Simulation summary

Within DFT (LDA), the (0001) surface of NpPd3 (P63/mmc) (21.3 Å film) is found to have a density of states within about 0.2 eV of the Fermi level of 2.987 states/eV per atom, a spin polarisation near the Fermi level of 93.08 % and a largest spin moment on one atom of 3.412 μB.
Within DFT-HSE06, BaPd2Ge (R-3m) is found to have a density of states within about 0.2 eV of the Fermi level of 0.471 states/eV per atom and a mean Fermi velocity of 7.091 10⁵ m/s.
Within DFT-PBEsol, the (001) surface of CaAgGe2 (Pnma) (11.1 Å film) is found to have a density of states within about 0.2 eV of the Fermi level of 0.301 states/eV per atom.
Within DFT (LDA), the (001) surface of SiSn (I213) (10.7 Å film, hydrogen-capped) is found to have a density of states within about 0.2 eV of the Fermi level of 0.179 states/eV per atom and a surface energy relative to the bulk and H2 molecules of 0.032 J/m².
A thin film exposing the (001) face of Nb-Ni compound NbNi2 (about 11 Å thick (on the ordered crystal's own axes), with Ti for the outermost Nb) was studied in DFT-PBEsol, where its density of states within about 0.2 eV of the Fermi level equals 0.685 states/eV per atom.
The (110) face of Mg-Nb-Pd compound Mg2NbPd3 (P4/mmm, tetragonal) (8.2 Å film) was studied in SG4, where its density of states within about 0.2 eV of the Fermi level equals 0.602 states/eV per atom.
Within AM05, the (10-10) face of La-Cu-In compound LaCuIn (P-62m, hexagonal) (12.9 Å film) is found to have a density of states within about 0.2 eV of the Fermi level of 0.793 states/eV per atom.
Within DFT-HSE06, the (010) surface of Pd13Ni2 (P-1) (12.6 Å film) is found to have a density of states within about 0.2 eV of the Fermi level of 0.428 states/eV per atom, a spin polarisation near the Fermi level of -55.42 % and a largest spin moment on one atom of 1.546 μB.
The (11-20) face of molybdenum gallium carbide (Mo2GaC) (R3m, rhombohedral) (6.0 Å film) was studied in DFT-HSE06, where its density of states within about 0.2 eV of the Fermi level equals 0.555 states/eV per atom.
scandium zirconium nitride (Sc4ZrN5) (Immm, orthorhombic) was studied in r²SCAN+SOC, where its density of states within about 0.2 eV of the Fermi level equals 0.141 states/eV per atom.
Within BEEF-vdW, Hf2N (Pnnm) is found to have a density of states within about 0.2 eV of the Fermi level of 0.434 states/eV per atom.
Within DFT-r2SCAN, the (110) face of niobium tungsten chromium carbide (Nb2WCrC2) (P4mm, tetragonal) (11.1 Å film) is found to have a density of states within about 0.2 eV of the Fermi level of 0.582 states/eV per atom.
Within DFT-r2SCAN, Cu3Au-type MnPd3(111) surface (6.7 Å film) (remark: doubtful) is found to have a density of states within about 0.2 eV of the Fermi level of 0.869 states/eV per atom and a spin polarisation near the Fermi level of -26.09 %.
Within DFT-r2SCAN, the (110) surface of inverse Heusler Fe2CoSi (F-43m) (7.8 Å film) (remark: doubtful) is found to have a density of states within about 0.2 eV of the Fermi level of 0.525 states/eV per atom and a spin polarisation near the Fermi level of -38.52 %.
Within DFT (LDA), the Zr-Ti-Au compound Zr2TiAu (P4/mmm, tetragonal) is found to have a density of states within about 0.2 eV of the Fermi level of 0.917 states/eV per atom and a mean Fermi velocity of 2.571 10⁵ m/s.
Within DFT-r2SCAN, the (100) face of Ag-Zn compound Ag4Zn5 (I4/mmm, tetragonal) (12.4 Å film) is found to have a density of states within about 0.2 eV of the Fermi level of 0.273 states/eV per atom.
Within N12, Cs2IrCl4Br2 (I4/mmm) is found to have a density of states within about 0.2 eV of the Fermi level of 0.830 states/eV per atom, a spin polarisation near the Fermi level of -79.41 % and a largest spin moment on one atom of 0.576 μB.
A thin film exposing the (110) face of Pt-Ag compound Pt3Ag7 (about 9 Å thick ({111} on the underlying cubic axes), with Cu for the outermost Ag) was studied in DFT-PBEsol (remark: doubtful), where its density of states within about 0.2 eV of the Fermi level equals 0.557 states/eV per atom.
the Sc-Pt-Ga-Al compound ScPtGaAl (Cmc21, orthorhombic) was studied in r²SCAN+SOC, where its density of states within about 0.2 eV of the Fermi level equals 0.364 states/eV per atom.
NpAsS (P4/nmm, tetragonal) was studied in DFT (LDA), where its density of states within about 0.2 eV of the Fermi level equals 1.824 states/eV per atom, its spin polarisation near the Fermi level equals 84.16 % and its largest spin moment on one atom equals 3.149 μB.
The (101) surface of W2Cr (I4/mmm) (11.6 Å film) was studied in DFT-PBEsol, where its density of states within about 0.2 eV of the Fermi level equals 0.764 states/eV per atom.
The (10-10) face of Y-Zn-Al compound Y4Zn3Al (R-3m, rhombohedral) (4.3 Å film) was studied in r²SCAN+D3(BJ), where its density of states within about 0.2 eV of the Fermi level equals 1.036 states/eV per atom.
The (100) face of Ti-W-Zn compound Ti5WZn2 (I4/mmm, tetragonal) (11.3 Å film) was studied in DFT-HSE06, where its density of states within about 0.2 eV of the Fermi level equals 0.838 states/eV per atom.
the Ti-In compound Ti2In3 (P4/m, tetragonal) was studied in r²SCAN+SOC, where its density of states within about 0.2 eV of the Fermi level equals 0.594 states/eV per atom.
Within AM05, the (11-20) face of titanium vanadium molybdenum nitride (TiVMo2N4) (P3m1, trigonal) (5.6 Å film) is found to have a density of states within about 0.2 eV of the Fermi level of 0.681 states/eV per atom.
A (110) film of LaNi3Zn2 (about 12 Å thick (on the ordered crystal's own axes), with Cu for the outermost Ni) was studied in DFT-PBEsol, where its density of states within about 0.2 eV of the Fermi level equals 0.493 states/eV per atom.
Within DFT-PBEsol, the (100) surface of LaIrGe2Si (I4mm) (4.4 Å film) is found to have a density of states within about 0.2 eV of the Fermi level of 0.675 states/eV per atom.
The (100) surface of Pt2GeSi (Pmma) (7.3 Å film) was studied in r²SCAN+rVV10, where its density of states within about 0.2 eV of the Fermi level equals 0.246 states/eV per atom.
The (11-20) face of tantalum niobium tungsten carbide (Ta2NbWC2) (P3m1, trigonal) (9.3 Å film) was studied in DFT-PBEsol, where its density of states within about 0.2 eV of the Fermi level equals 0.688 states/eV per atom.
Within DFT-HSE06, a (10-10) film of SrPtZn (about 12 Å thick (on the ordered crystal's own axes), with Ca for the outermost Sr) (remark: doubtful) is found to have a density of states within about 0.2 eV of the Fermi level of 0.293 states/eV per atom.
Within HISS, the (10-10) face of yttrium manganese aluminum germanide (Y3MnAl3Ge2) (P-62m, hexagonal) (11.9 Å film) (remark: not the ground state) is found to have a density of states within about 0.2 eV of the Fermi level of 0.359 states/eV per atom, a spin polarisation near the Fermi level of -23.06 % and a largest spin moment on one atom of 3.945 μB.
Within DFT-r2SCAN, the (001) face of strontium aluminum oxide (Sr2AlO4) (I4/mmm, tetragonal) (12.4 Å film) is found to have a density of states within about 0.2 eV of the Fermi level of 1.067 states/eV per atom.